{"compound": "β-Ga2O3(100) covered by Cr3Ga", "method": "DFT-r2SCAN", "interfacial energy γ [J m⁻²]": 2.23}